DFT results

We ran r²SCAN on HSE06 geometries on v$_\text{Ga}$–Fe$_\text{Ga}$ in wurtzite gallium(III) nitride (#186) (charge -2, spin 3, about C1 symmetry, nucleus: Ga with 4 N at 1.86 to 1.98 Å, 3.13 Å from the atom with the most spin, mean of 2 alike) and found that its ⁶⁹Ga quadrupole coupling constant is -23.2 MHz and its local spin population from Voronoi analysis is 0.024 electrons.